PET-MAD-S 1.6 (machine-learned potential) predicts that Pb2SnS4 (Ama2) has a lowest Γ-point phonon frequency excluding acoustic modes (imaginary reported as negative) of 23.34 cm^-1.
r2SCAN+rVV10 predicts that L12 PdFe3 (Pm-3m, No. 221) has a lowest Γ-point phonon frequency excluding acoustic modes (imaginary reported as negative) of 126.3 cm^-1.
PBEsol predicts that CdHgSe2 (R3m) has a lowest Γ-point phonon frequency excluding acoustic modes (imaginary reported as negative) of 26.43 cm^-1.
PBE gives rhombohedral Li5Sb (R32, No. 155) a lowest Γ-point phonon frequency excluding acoustic modes (imaginary reported as negative) of 118.5 cm^-1.
PBE predicts that cubic InTiO3 (Pm-3m, No. 221) has a lowest Γ-point phonon frequency excluding acoustic modes (imaginary reported as negative) of -181.5 cm^-1.
r2SCAN gives ThCN (C2/m) (+1% biaxial strain in the (100) plane) a lowest Γ-point phonon frequency excluding acoustic modes (imaginary reported as negative) of 93.22 cm^-1, a ⟨ε_∞⟩ of 6.538 and an orientationally averaged refractive index in the long-wavelength limit of 2.557.
MACE-MPA-0+D3(BJ) (machine-learned potential) gives monoclinic NiP2 (C2/c) (+1.6% biaxial strain in the (100) plane) a lowest Γ-point phonon frequency excluding acoustic modes (imaginary reported as negative) of 164.5 cm^-1.
PBEsol gives ZrTiPd2Sn2 (P-4m2) (at 4 GPa) a lowest Γ-point phonon frequency excluding acoustic modes (imaginary reported as negative) of 104.3 cm^-1.
rVV10 predicts that Sc2Ge2Se5 (P-3m1) has a lowest Γ-point phonon frequency excluding acoustic modes (imaginary reported as negative) of -29.00 cm^-1.
LDA predicts that K2PtSeS (Pmmm) (-2.4% biaxial strain in the (001) plane) has a lowest Γ-point phonon frequency excluding acoustic modes (imaginary reported as negative) of 39.09 cm^-1.
LDA predicts that rhombohedral Pb2SSe (R-3m, No. 166) has a lowest Γ-point phonon frequency excluding acoustic modes (imaginary reported as negative) of 33.24 cm^-1.
PET-OMat-S (machine-learned potential) gives orthorhombic OsSb2 (Pnnm, No. 58) (+2% uniaxial strain along [100], other dimensions held) a lowest Γ-point phonon frequency excluding acoustic modes (imaginary reported as negative) of 86.17 cm^-1.
r2SCAN+D3(BJ)-ATM predicts that GaN (-1.5% biaxial strain in the (0001) plane) has a lowest Γ-point phonon frequency excluding acoustic modes (imaginary reported as negative) of 140.2 cm^-1, a ⟨ε_∞⟩ of 5.324 and an orientationally averaged refractive index in the long-wavelength limit of 2.307. When unstrained GaN (P63mc) is measured, the electronic permittivity is 5.3. When unstrained GaN (wurtzite, P63mc) is measured, the refractive index is 2.4 (at 555 nm, 300 K).
PBE+D3(BJ) gives rhombohedral Al2NP (R3m, No. 160) a lowest Γ-point phonon frequency excluding acoustic modes (imaginary reported as negative) of 149.9 cm^-1.
MACE-MPA-0 (machine-learned potential) gives HfGeO4 (P-4m2) a lowest Γ-point phonon frequency excluding acoustic modes (imaginary reported as negative) of 36.61 cm^-1.
EAM (force field) predicts that cubic W7Co (Im-3m, No. 229) has a lowest Γ-point phonon frequency excluding acoustic modes (imaginary reported as negative) of 108.1 cm^-1.